Relaxed structures from a DFT study of Cd on Si's site at the 90° Shockley partial in Si (Fd-3m)

They can include metastable forms and reference structures, such as a clean host or a free molecule. Learned potentials proposed many of the starting structures, and made any amorphous part.

The defect in the dipole's cell (CdSi575), relaxed in r2SCAN:
576
Lattice="18.8433 -18.9121 -0.0004 21.0148 18.9121 -0.0003 0 0 15.3992" pbc="T T T"
Si 16.441 -12.997 0.033
Si 23.076 -12.998 0.045
Si 18.658 -12.21 0.034
Si 25.25 -12.168 0.041
Si 11.927 -9.841 0.027
Si 7.472 -6.647 0.047
Si 9.704 -5.782 0.044
Si 35.314 2.744 0.048
Si 30.712 3.436 0.04
Si 32.942 6.674 0.036
Si 26.254 9.062 0.006
Si 21.785 9.847 0
Si 28.492 9.869 0.03
Si 15.152 12.184 0.004
Si 21.749 12.208 0.032
Si 17.335 12.99 0.03
Si 23.965 12.995 0.044
Si 20.999 -16.154 0.09
Si 16.52 -15.362 0.062
Si 9.695 -3.367 0.066
Si 31.746 -2.875 0.126
Si 5.06 -2.747 0.102
Si 37.874 -0.395 0.126
Si 35.575 0.369 0.103
Si 8.646 2.893 0.13
Si 4.333 3.563 0.097
Si 30.7 5.832 0.056
Si 17.232 15.336 0.068
Si 23.863 15.356 0.081
Si 19.401 16.164 0.07
Si 2.474 0.401 0.175
Si 4.732 -0.393 0.253
Si 9.092 0.616 0.532
Si 31.109 -0.664 0.61
Si 11.362 0.626 1.426
Si 28.953 -0.68 1.582
Si 15.752 -0.398 1.707
Si 26.388 -3.631 1.841
Si 13.15 -3.47 1.828
Si 19.902 -3.543 1.844
Si 28.589 -2.963 1.827
Si 15.452 -2.741 1.829
Si 22.138 -2.739 1.843
Si 22.413 -0.389 1.799
Si 18.017 0.392 1.782
Si 24.67 0.407 1.768
Si 18.289 2.741 1.83
Si 11.775 2.907 1.789
Si 13.992 3.589 1.811
Si 21.935 -9.856 1.923
Si 15.291 -9.836 1.924
Si 28.517 -9.806 1.876
Si 17.523 -9.055 1.917
Si 24.13 -9.057 1.917
Si 30.736 -6.802 1.876
Si 17.558 -6.692 1.88
Si 24.145 -6.717 1.884
Si 26.346 -5.96 1.865
Si 19.791 -5.903 1.878
Si 13.085 -5.849 1.88
Si 24.974 2.753 1.853
Si 20.526 3.544 1.85
Si 27.271 3.491 1.858
Si 14.053 5.926 1.852
Si 20.634 5.904 1.879
Si 27.338 5.872 1.9
Si 16.256 6.705 1.867
Si 22.866 6.696 1.893
Si 9.683 6.791 1.867
Si 16.274 9.052 1.898
Si 22.898 9.06 1.922
Si 11.902 9.796 1.876
Si 18.475 9.846 1.916
Si 25.13 9.844 1.937
Si 18.435 12.198 1.949
Si 17.673 -16.146 1.993
Si 19.875 -15.356 2.002
Si 13.086 -13.012 1.961
Si 19.775 -13 1.963
Si 15.313 -12.208 1.954
Si 21.973 -12.209 1.962
Si 10.812 -9.015 1.954
Si 10.826 -6.613 1.958
Si 32.914 -5.992 1.95
Si 6.315 -5.881 1.977
Si 32.858 -3.663 2.01
Si 6.241 -3.511 2.013
Si 34.978 -2.757 1.995
Si 8.464 -2.647 2.026
Si 38.974 0.403 2.046
Si 31.943 2.684 1.99
Si 5.434 2.767 2.032
Si 34.171 3.525 1.982
Si 7.564 3.656 2.041
Si 7.504 5.987 1.972
Si 29.587 6.664 1.964
Si 29.602 9.059 1.963
Si 25.105 12.217 1.965
Si 20.63 13.003 1.957
Si 20.519 15.36 1.99
Si 22.719 16.152 2.008
Si 1.382 -0.402 2.078
Si 34.577 -0.411 2.104
Si 5.805 0.422 2.198
Si 32.291 0.339 2.314
Si 8.084 -0.311 2.389
Si 12.376 -0.305 3.424
Si 28.033 0.312 3.554
Si 14.672 0.402 3.603
Si 12.025 -2.644 3.743
Si 19.102 -0.402 3.717
Si 25.752 -0.406 3.671
Si 21.367 0.402 3.74
Si 14.999 2.744 3.728
Si 10.771 3.754 3.739
Si 18.635 -9.843 3.848
Si 25.221 -9.832 3.846
Si 20.849 -9.052 3.843
Si 27.419 -9.059 3.804
Si 14.169 -9.044 3.845
Si 14.198 -6.663 3.809
Si 20.881 -6.694 3.809
Si 27.421 -6.74 3.792
Si 29.642 -6.066 3.792
Si 16.454 -5.901 3.801
Si 23.095 -5.894 3.805
Si 29.642 -3.763 3.763
Si 16.556 -3.539 3.76
Si 23.196 -3.536 3.775
Si 18.819 -2.752 3.767
Si 25.416 -2.752 3.76
Si 28.404 2.661 3.771
Si 21.618 2.754 3.774
Si 17.221 3.536 3.753
Si 23.879 3.541 3.787
Si 17.324 5.893 3.786
Si 23.975 5.906 3.818
Si 10.777 6.058 3.78
Si 12.997 6.733 3.78
Si 19.539 6.693 3.805
Si 26.229 6.669 3.834
Si 12.999 9.052 3.802
Si 19.571 9.051 3.835
Si 15.196 9.828 3.834
Si 21.784 9.849 3.847
Si 20.997 -16.152 3.935
Si 16.55 -15.348 3.917
Si 16.451 -12.987 3.884
Si 23.077 -12.996 3.893
Si 18.667 -12.203 3.884
Si 25.251 -12.165 3.891
Si 11.929 -9.841 3.875
Si 7.47 -6.642 3.901
Si 9.704 -5.781 3.895
Si 9.694 -3.367 3.916
Si 31.772 -2.887 3.936
Si 5.061 -2.744 3.946
Si 35.352 2.766 3.917
Si 30.731 3.399 3.895
Si 4.332 3.564 3.944
Si 30.715 5.815 3.887
Si 32.95 6.672 3.885
Si 26.256 9.055 3.861
Si 28.489 9.876 3.885
Si 15.166 12.161 3.872
Si 21.75 12.21 3.877
Si 17.338 12.998 3.877
Si 23.965 12.999 3.89
Si 17.232 15.352 3.914
Si 23.864 15.359 3.925
Si 19.411 16.162 3.925
Si 37.933 -0.394 3.989
Si 2.47 0.402 4.006
Si 35.669 0.406 4.008
Si 8.644 2.894 3.979
Si 4.729 -0.39 4.091
Si 31.345 -0.605 4.322
Si 9.089 0.617 4.381
Si 11.358 0.626 5.276
Si 29.127 -0.623 5.382
Si 15.751 -0.397 5.553
Si 18.015 0.394 5.625
Si 24.748 0.391 5.646
Si 11.774 2.906 5.638
Si 28.517 -9.804 5.727
Si 30.733 -6.795 5.728
Si 17.561 -6.689 5.732
Si 24.165 -6.697 5.733
Si 19.794 -5.9 5.73
Si 26.371 -5.929 5.714
Si 13.086 -5.85 5.729
Si 26.437 -3.59 5.687
Si 13.15 -3.471 5.677
Si 19.904 -3.541 5.698
Si 28.654 -2.904 5.669
Si 15.453 -2.741 5.678
Si 22.142 -2.739 5.699
Si 22.461 -0.394 5.667
Si 18.288 2.744 5.677
Si 24.993 2.743 5.709
Si 20.526 3.545 5.697
Si 27.295 3.46 5.72
Si 13.989 3.59 5.66
Si 14.053 5.927 5.699
Si 20.631 5.904 5.726
Si 16.26 6.693 5.716
Si 22.863 6.699 5.74
Si 9.683 6.792 5.717
Si 16.284 9.034 5.748
Si 11.901 9.801 5.727
Si 17.693 -16.138 5.849
Si 13.095 -13.001 5.815
Si 19.784 -12.992 5.814
Si 15.322 -12.201 5.806
Si 21.982 -12.2 5.813
Si 15.295 -9.831 5.775
Si 21.945 -9.845 5.773
Si 17.527 -9.051 5.768
Si 10.815 -9.017 5.803
Si 24.142 -9.041 5.767
Si 10.826 -6.613 5.807
Si 32.913 -5.989 5.801
Si 6.311 -5.873 5.826
Si 32.853 -3.655 5.845
Si 31.971 2.691 5.848
Si 34.193 3.541 5.839
Si 27.35 5.853 5.757
Si 7.504 5.987 5.822
Si 29.6 6.645 5.804
Si 29.607 9.049 5.805
Si 22.896 9.063 5.77
Si 18.478 9.847 5.762
Si 25.126 9.85 5.783
Si 18.442 12.202 5.794
Si 25.102 12.222 5.812
Si 20.639 13 5.806
Si 20.533 15.356 5.841
Si 19.89 -15.348 5.855
Si 6.237 -3.504 5.861
Si 34.988 -2.763 5.853
Si 8.462 -2.645 5.875
Si 1.416 -0.398 5.927
Si 39.029 0.415 5.899
Si 5.431 2.767 5.881
Si 7.562 3.656 5.891
Si 22.729 16.152 5.856
Si 34.66 -0.413 5.978
Si 5.797 0.421 6.045
Si 32.391 0.356 6.134
Si 8.079 -0.31 6.237
Si 12.375 -0.304 7.272
Si 14.67 0.403 7.45
Si 28.255 0.284 7.472
Si 27.427 -6.727 7.644
Si 29.647 -6.044 7.646
Si 29.647 -3.733 7.624
Si 16.555 -3.537 7.61
Si 23.214 -3.531 7.625
Si 18.818 -2.75 7.616
Si 25.442 -2.745 7.613
Si 12.024 -2.644 7.592
Si 19.096 -0.4 7.557
Si 25.878 -0.415 7.557
Si 21.358 0.405 7.576
Si 14.998 2.745 7.577
Si 28.451 2.658 7.649
Si 21.617 2.757 7.618
Si 17.22 3.537 7.604
Si 23.878 3.546 7.628
Si 10.77 3.753 7.589
Si 17.323 5.893 7.642
Si 10.777 6.057 7.629
Si 12.997 6.73 7.628
Si 13.002 9.049 7.649
Si 16.459 -12.98 7.737
Si 23.08 -12.992 7.745
Si 18.674 -12.197 7.734
Si 25.254 -12.161 7.741
Si 11.933 -9.834 7.726
Si 18.64 -9.837 7.698
Si 25.226 -9.826 7.697
Si 14.173 -9.039 7.696
Si 20.855 -9.047 7.693
Si 27.423 -9.049 7.654
Si 14.2 -6.66 7.659
Si 20.888 -6.689 7.658
Si 7.468 -6.638 7.743
Si 16.455 -5.898 7.651
Si 23.105 -5.888 7.655
Si 9.703 -5.779 7.742
Si 30.728 5.831 7.737
Si 23.972 5.91 7.66
Si 19.539 6.693 7.652
Si 26.225 6.678 7.673
Si 32.961 6.683 7.74
Si 19.571 9.05 7.683
Si 26.254 9.062 7.703
Si 15.202 9.816 7.675
Si 21.784 9.849 7.698
Si 28.487 9.88 7.722
Si 15.178 12.145 7.708
Si 21.751 12.21 7.73
Si 17.346 12.991 7.724
Si 23.966 12.999 7.742
Si 21.001 -16.15 7.791
Si 16.563 -15.34 7.771
Si 9.693 -3.365 7.764
Si 31.792 -2.89 7.791
Si 5.062 -2.744 7.8
Si 37.989 -0.389 7.831
Si 35.368 2.773 7.775
Si 8.643 2.894 7.829
Si 30.758 3.421 7.751
Si 4.335 3.567 7.797
Si 17.251 15.344 7.764
Si 23.866 15.359 7.778
Si 19.425 16.16 7.772
Si 4.734 -0.389 7.948
Si 2.479 0.405 7.868
Si 35.754 0.421 7.856
Si 31.48 -0.586 8.102
Si 9.086 0.616 8.231
Si 11.357 0.625 9.126
Si 15.748 -0.396 9.399
Si 13.148 -3.469 9.526
Si 19.909 -3.539 9.544
Si 15.45 -2.74 9.526
Si 22.148 -2.736 9.545
Si 29.238 -0.669 9.533
Si 22.449 -0.389 9.49
Si 18.011 0.394 9.469
Si 24.725 0.401 9.46
Si 18.289 2.743 9.526
Si 24.988 2.752 9.546
Si 11.774 2.906 9.488
Si 20.525 3.547 9.543
Si 13.99 3.589 9.509
Si 14.052 5.927 9.549
Si 15.299 -9.826 9.626
Si 21.945 -9.846 9.623
Si 28.518 -9.804 9.575
Si 17.53 -9.048 9.618
Si 24.141 -9.042 9.618
Si 30.738 -6.798 9.573
Si 17.564 -6.686 9.581
Si 24.165 -6.698 9.585
Si 32.93 -6.02 9.634
Si 19.797 -5.898 9.578
Si 26.37 -5.929 9.57
Si 13.085 -5.847 9.578
Si 26.43 -3.59 9.551
Si 28.649 -2.935 9.562
Si 27.284 3.489 9.556
Si 20.632 5.906 9.575
Si 27.343 5.873 9.592
Si 16.257 6.701 9.571
Si 22.865 6.699 9.588
Si 29.588 6.677 9.636
Si 9.683 6.792 9.566
Si 16.278 9.045 9.607
Si 22.897 9.063 9.619
Si 29.602 9.069 9.644
Si 11.903 9.799 9.571
Si 18.478 9.841 9.611
Si 25.128 9.849 9.632
Si 18.443 12.191 9.643
Si 17.689 -16.14 9.708
Si 19.886 -15.348 9.709
Si 13.104 -12.993 9.67
Si 19.784 -12.992 9.667
Si 15.328 -12.194 9.658
Si 21.981 -12.2 9.664
Si 10.814 -9.01 9.651
Si 10.826 -6.609 9.656
Si 6.314 -5.879 9.677
Si 32.886 -3.7 9.668
Si 6.239 -3.508 9.713
Si 35.001 -2.77 9.693
Si 8.462 -2.646 9.726
Si 31.982 2.719 9.701
Si 5.433 2.768 9.733
Si 34.205 3.55 9.697
Si 7.563 3.656 9.742
Si 7.504 5.987 9.672
Si 25.103 12.22 9.663
Si 20.637 12.999 9.659
Si 20.533 15.356 9.696
Si 22.729 16.152 9.709
Si 1.415 -0.399 9.787
Si 34.75 -0.404 9.801
Si 39.028 0.413 9.77
Si 5.799 0.421 9.901
Si 32.541 0.406 9.889
Si 8.08 -0.311 10.09
Si 12.375 -0.304 11.122
Si 31.045 -0.705 11.309
Si 14.671 0.403 11.299
Si 12.024 -2.644 11.443
Si 19.091 -0.4 11.399
Si 25.722 -0.391 11.414
Si 27.999 0.328 11.362
Si 21.349 0.406 11.411
Si 14.999 2.745 11.426
Si 10.772 3.754 11.438
Si 18.637 -9.841 11.549
Si 25.218 -9.836 11.547
Si 27.413 -9.066 11.505
Si 14.169 -9.039 11.545
Si 20.852 -9.05 11.543
Si 14.198 -6.66 11.508
Si 20.885 -6.692 11.509
Si 27.414 -6.75 11.495
Si 29.637 -6.108 11.505
Si 16.454 -5.899 11.499
Si 23.1 -5.89 11.506
Si 29.652 -3.817 11.483
Si 16.554 -3.537 11.457
Si 23.206 -3.534 11.478
Si 31.767 -2.917 11.546
Si 18.816 -2.75 11.462
Si 25.425 -2.739 11.471
Si 28.393 2.681 11.485
Si 21.615 2.758 11.465
Si 17.221 3.536 11.453
Si 23.876 3.547 11.474
Si 17.324 5.893 11.491
Si 23.973 5.911 11.509
Si 10.778 6.058 11.479
Si 12.998 6.732 11.478
Si 19.539 6.695 11.504
Si 26.227 6.678 11.524
Si 13 9.051 11.499
Si 19.57 9.053 11.536
Si 15.193 9.837 11.537
Si 21.784 9.848 11.548
Si 20.999 -16.154 11.643
Si 16.541 -15.35 11.626
Si 16.452 -12.987 11.59
Si 23.076 -12.997 11.596
Si 18.668 -12.202 11.586
Si 25.249 -12.168 11.592
Si 11.929 -9.835 11.574
Si 7.47 -6.645 11.597
Si 9.703 -5.781 11.594
Si 9.693 -3.366 11.615
Si 35.345 2.751 11.643
Si 30.709 3.461 11.576
Si 4.333 3.563 11.648
Si 30.702 5.85 11.555
Si 32.947 6.682 11.585
Si 26.255 9.06 11.554
Si 28.491 9.871 11.579
Si 15.161 12.173 11.581
Si 21.751 12.209 11.581
Si 17.345 12.978 11.569
Si 23.965 12.999 11.592
Si 17.25 15.321 11.606
Si 23.865 15.358 11.631
Si 19.417 16.158 11.624
Si 5.061 -2.746 11.651
Si 37.962 -0.393 11.696
Si 2.474 0.401 11.728
Si 8.645 2.893 11.679
Si 4.731 -0.391 11.802
Si 35.715 0.39 11.76
Si 9.089 0.616 12.082
Si 11.36 0.626 12.977
Si 29.162 -0.577 13.187
Si 15.75 -0.397 13.249
Si 22.391 -0.389 13.35
Si 18.014 0.393 13.318
Si 24.634 0.413 13.33
Si 11.775 2.907 13.338
Si 28.517 -9.809 13.426
Si 30.737 -6.816 13.434
Si 17.558 -6.69 13.43
Si 24.17 -6.69 13.434
Si 19.79 -5.902 13.427
Si 26.379 -5.915 13.417
Si 13.085 -5.85 13.429
Si 26.461 -3.568 13.394
Si 13.149 -3.47 13.376
Si 19.897 -3.544 13.393
Si 28.693 -2.884 13.38
Si 15.451 -2.741 13.376
Si 22.13 -2.74 13.394
Si 18.289 2.742 13.376
Si 24.967 2.755 13.403
Si 20.526 3.546 13.393
Si 27.267 3.488 13.419
Si 13.991 3.59 13.359
Si 14.053 5.928 13.399
Si 20.632 5.905 13.426
Si 27.339 5.87 13.449
Si 16.258 6.699 13.42
Si 22.865 6.698 13.438
Si 9.683 6.789 13.416
Si 11.904 9.785 13.428
Si 13.088 -13.005 13.513
Si 19.781 -12.995 13.516
Si 15.312 -12.198 13.505
Si 21.98 -12.2 13.514
Si 15.294 -9.83 13.474
Si 21.946 -9.844 13.473
Si 17.524 -9.051 13.467
Si 10.812 -9.017 13.503
Si 24.143 -9.037 13.467
Si 10.826 -6.613 13.507
Si 6.313 -5.88 13.528
Si 32.886 -5.933 13.49
Si 32.832 -3.576 13.548
Si 35.009 -2.793 13.529
Si 31.875 2.78 13.51
Si 34.126 3.54 13.529
Si 7.504 5.984 13.522
Si 29.595 6.645 13.501
Si 16.278 9.044 13.454
Si 29.606 9.046 13.503
Si 22.897 9.062 13.47
Si 18.476 9.847 13.465
Si 25.128 9.849 13.482
Si 18.438 12.2 13.5
Si 25.103 12.22 13.513
Si 20.635 12.999 13.51
Si 20.526 15.355 13.546
Si 17.684 -16.145 13.555
Si 19.882 -15.351 13.558
Si 6.239 -3.51 13.564
Si 8.462 -2.647 13.577
Si 34.518 -0.503 13.576
Si 1.401 -0.403 13.646
Si 39.007 0.405 13.628
Si 5.433 2.765 13.583
Si 7.564 3.654 13.591
Si 22.724 16.149 13.562
Cd 31.998 0.262 13.748
Si 5.8 0.42 13.752
Si 8.081 -0.311 13.94
Si 12.38 -0.304 14.973
Si 28.004 0.311 15.111
Si 25.718 -0.4 15.219
Si 14.677 0.403 15.152
Si 27.415 -6.747 15.343
Si 29.634 -6.081 15.343
Si 29.64 -3.781 15.329
Si 16.552 -3.539 15.309
Si 23.197 -3.54 15.318
Si 18.813 -2.753 15.315
Si 25.417 -2.748 15.307
Si 12.026 -2.644 15.293
Si 19.08 -0.402 15.259
Si 21.329 0.408 15.279
Si 15.001 2.746 15.277
Si 28.396 2.663 15.335
Si 21.608 2.759 15.32
Si 17.223 3.535 15.305
Si 23.867 3.551 15.332
Si 10.772 3.753 15.289
Si 17.325 5.893 15.341
Si 10.778 6.057 15.329
Si 12.999 6.728 15.331
Si 18.631 -9.848 15.396
Si 25.219 -9.836 15.396
Si 20.846 -9.056 15.392
Si 27.415 -9.064 15.352
Si 14.166 -9.043 15.395
Si 14.197 -6.663 15.359
Si 20.878 -6.697 15.356
Si 16.452 -5.901 15.35
Si 23.092 -5.896 15.353
Si 23.971 5.913 15.362
Si 19.541 6.693 15.355
Si 26.224 6.681 15.376
Si 13.002 9.045 15.353
Si 19.57 9.051 15.387
Si 15.189 9.844 15.374
